HSE06-D3(BJ) on r2SCAN+rVV10 geometries predicts that a defect-free freestanding 1H-MoS2 monolayer with one He atom on it (at the vdW adsorption minimum) has a calculated band gap at Γ for a periodic sheet of 81 atoms of 2.17 eV. CCSD(T)//PBE0-D3(BJ) gives the gas-phase reaction MoO2(NMe2)2 → MoO2(NMe2) + NMe2 (remark: not checked against measurements) a reaction enthalpy for bond cleavage at 298 K of 329.8 kJ mol⁻¹. r²SCAN gives aluminum-site rhodium (Rh(Al)) in scandium trialuminide (Pm-3m) (remark: not checked against measurements) a heat of solution of rhodium (references: bulk Rh and bulk Al) of -1.37 eV. LAK ΔSCF on r2SCAN geometries predicts that an In atom (with a share of the trapped electrons; neighbours O at 2.11, 2.15, 2.27 and 2.45 Å; nearest metal Ga at 2.71 Å; 1.77 Å from the defect) at an O vacancy holding one H (charge -1; as H on metal; the missing O was bonded to 1 In, 1 Ga and 1 Zn; nearest metals Ga at 1.4 Å, In at 1.8 Å, Zn at 2.2 Å, In at 3.2 Å and Zn at 3.3 Å) in amorphous mixed oxide of indium, gallium and zinc in the atomic proportions 4:2:3 (remark: not checked against measurements; a learned potential made the glass; it may ionize in a larger cell; metals trap two of the electrons, and in HSE06 such forms are almost never as stable as charge +1; without the cell's charged background, about 0.2 eV higher per unit of positive charge) has an In 3d core-level binding energy shift relative to the In average in the defect-free film of -0.41 eV. r2SCAN + Boltzmann transport with electron-phonon scattering predicts that PtHg2 (P4/mmm) (remark: this method missed its lab check; the lattice has imaginary phonons at 295 K in one or more functionals) has a ρa(295 K), phonon-limited of 8.22 μΩ cm, a ρph along the c axis at 295 K of 14.2 μΩ cm, a 295 K lattice-scattering resistivity ρph (harmonic mean over the three principal axes) of 9.56 μΩ cm and an electron mean free path at 295 K, ρλ/ρph of 13.9 nm. transition-state theory on HSE06-D3(BJ)//r2SCAN+rVV10 predicts that the reaction Mo(CO)6 → Mo(CO)5* + CO at a full inhibitor layer of HCOOH (bound by HCOOH + OH* → CHO2* + H2O; 4.5 per nm²), less one molecule per cell, on a-Al2O3 with a surface OH coverage of 7.2 per nm² (surface cell area 1.11 nm², p = 10 Pa) (remark: not checked against measurements; one patch of a glass that a learned potential made; the slab has a lower form; with estimated vibrations) has a log10 of the net turnover frequency in s⁻¹ at 150 °C, neglecting competing reactions of -8.9, a log10 of the net turnover frequency in s⁻¹ at 250 °C, neglecting competing reactions of -7.1 and a log10 of the net turnover frequency in s⁻¹ at 350 °C, neglecting competing reactions of -5.9. PBE0-D3(BJ) gives gaseous Ga(tBu)Cl2 an interatomic distance between the central gallium atom and the carbon atom of the ligand of 1.971 Å, an interatomic distance between the central gallium atom and the chlorine atom of the ligand of 2.137 Å, an intrinsic atomic orbital (IAO) charge of the central Ga atom of 0.80 e and a q(Ga) of the central atom from Bader analysis of 1.44 e. B2GP-PLYP-D3(BJ)//ωB97X-D3(BJ) predicts that the gas-phase dissociative electron attachment e⁻ + n-C3F7OCH3 → CF3CF2CF2OCH2 + H⁻ (parent molecule: heptafluoropropyl methyl ether) (remark: not checked against measurements) has a thermochemical onset at 0 K of 3.70 eV.